crystal & symmetry & case & method & remark & result & observed \\
\hline
ErV2CoH6 & Amm2 & - & DFT-LDA & not the ground state & formation energy per atom -0.31 eV/atom & - \\
PdPt & P4/mmm & on the lattice of PdNi & DFT (PBEsol) & - & Debye characteristic temperature from elastic data 384.4 K & - \\
Ga7P4As3 & R3 & - & HSE06@PBE & - & computed band-gap energy 2.11 eV & - \\
rock salt lithium fluoride & - & under 6 GPa & DFT (PBEsol) & - & computed band-gap energy 9.70 eV & LiF (Fm-3m) at ambient pressure: band gap 13.6 eV (direct) \\
NiAs-type AlP & P63/mmc & - & DFT (PBEsol) & - & volume per atom 15.9 Å3/atom & - \\
GeSi5 & Imm2 & under 8 GPa & DFT (PBEsol) & - & volume per atom 19.0 Å3/atom & - \\
ordered GaP0.25As0.75 & Amm2 & -3% isotropic strain within the (001) plane & GFN1-xTB (tight binding) & without LO-TO splitting & top zone-centre optical mode 308 1/cm & - \\
LiCdSn & P63/mmc & keeping the LiMgSn lattice & revPBE+D3(BJ) & doubtful & density of states N(E) averaged over approximately EF ± 0.2 eV 0.431 states/eV per atom & - \\